Calculated properties

orthorhombic cesium sodium hafnium sulfide Cs2Na2HfS4 [#21] by evGW@r2SCAN → calculated electronic band gap 5.44 eV
hexagonal neptunium(III) chloride [#176], [0001] axis strained uniaxially by +1% by HSE → calculated electronic band gap 3.13 eV
monoclinic Mg3Al2SiO8 [#8] by HSE → calculated electronic band gap 5.34 eV
tetragonal WO3 [P4/ncc], +1.5% uniaxial strain along [001], other dimensions held by WC → calculated electronic band gap 0.84 eV [observed: unstrained WO3 (P21/c): band gap = 2.62 eV]
hexagonal titanium(IV) carbide [#187] by HSE → calculated electronic band gap 0.00 eV
monoclinic AsFCl2 [#8], at 2 gigapascals by HSE06+D3(BJ) → calculated electronic band gap 4.17 eV
Ge2Bi2Te5 [P1] by GW (G0W0@r2SCAN) → calculated electronic band gap 0.35 eV
tetragonal rubidium silver bromide Rb2AgBr7 [#139] by M06-SX → calculated electronic band gap 1.60 eV
Ca2Pd4As3Sb [P-4m2], on the lattice of Ba2Pd4As3Sb by WC → calculated electronic band gap 0.00 eV
orthorhombic hafnium monosilicide [#65] by r²SCAN → calculated electronic band gap 0.00 eV
Cu3AsS4 [P-43m], +2% biaxial strain in the (111) plane, other dimensions held by HSE → calculated electronic band gap 0.00 eV [observed: unstrained Cu3AsS4 (phase not stated): band gap = 1.24 eV (298 K)]
trigonal GeSi5 [#164], ε = +2% along [0001], all other strain components zero by HSE06@PBE → calculated electronic band gap 0.87 eV
orthorhombic zirconium selenide Zr3Se [#63] by HISS → calculated electronic band gap 0.00 eV
cubic cesium rubidium lanthanum fluoride Cs2RbLaF6 [#225] by CAM-B3LYP → calculated electronic band gap 10.70 eV
monoclinic C4H7I2NTe2 [#9], [001] axis strained uniaxially by +2.4% by GGA-PBEsol → calculated electronic band gap 1.65 eV
monoclinic OsAsSe [#14] by HSE → calculated electronic band gap 1.68 eV
Mn4Pd8MgGaBi2 [C2/m] by HISS → calculated electronic band gap 0.00 eV
ZrSiC2 [P3m1], -1.5% biaxial strain in the (0001) plane by revTPSS (remark: doubtful: the gap is so narrow that the bands may be crossed or inverted) → calculated electronic band gap 0.14 eV
hexagonal potassium platinum hydride KPtH3 [#194] by MGGAC → calculated electronic band gap 0.00 eV
monoclinic Sn2SeSO10 [#5], at 1.5 gigapascals by HSE → calculated electronic band gap 4.39 eV
BaSnF6 [Fm-3m], +0.8% biaxial strain in the (111) plane by HSE → calculated electronic band gap 8.12 eV
tetragonal B4P3As [#121], [001] axis strained uniaxially by -1% by LDA → calculated electronic band gap 1.09 eV
cubic Nb4Mn4Ni4Zn3Ga [#215] by HSE → calculated electronic band gap 0.00 eV
alpha-mercury(I) molybdate by evGW0@r2SCAN → calculated electronic band gap 3.06 eV
trigonal gold silver chloride AuAgCl6 [#149], at 1.5 gigapascals by GGA-PBEsol (remark: doubtful: the gap is so narrow that the bands may be crossed or inverted) → calculated electronic band gap 0.03 eV
Mg3ZnS3Te [Pm] by HSE → calculated electronic band gap 2.90 eV
orthorhombic intermetallic Hf2NbAl [#63], [001] axis strained uniaxially by -2% by HSE → calculated electronic band gap 0.00 eV
tetragonal intermetallic La2Cu3ZnSn4 [#115], +0.75% equibiaxial strain in (001) by mBEEF → calculated electronic band gap 0.00 eV
InAl3BP5 [Cm] by HSE → calculated electronic band gap 1.72 eV
orthorhombic NbW2Ge2Si4 [#42], [010] axis strained uniaxially by -0.75% by HSE → calculated electronic band gap 0.00 eV
orthorhombic platinum zinc antimonide Pt3ZnSb2 [#63] by GGA-PBEsol → calculated electronic band gap 0.00 eV
orthorhombic intermetallic Ba2GaBi2 [#36] by EV93 → calculated electronic band gap 0.00 eV